{"formula": "wurtzite ZnSe", "sg": "P63mc", "case": "interstitial Zn", "xc": "HSE06 hybrid DFT", "remark": "further charges may be stable", "(+2/+1) defect level above the top of the valence band [eV]": 1.48, "(+2/+1) defect level below the bottom of the conduction band [eV]": 0.98, "(+1/0) defect level above the top of the valence band [eV]": 1.88, "(+1/0) defect level below the bottom of the conduction band [eV]": 0.57}
{"formula": "Ag1 In3 Rh2 Y3", "sg": "P-62m", "case": "(10-10) face, a half layer of YAgIn termination above In", "xc": "r2SCAN meta-GGA", "perpendicular relaxation of the outermost yttrium atoms away from the slab's central plane [Å]": -0.39, "perpendicular relaxation of the outermost silver atoms away from the slab's central plane [Å]": -0.01, "perpendicular relaxation of the outermost indium atoms away from the slab's central plane [Å]": 0.05}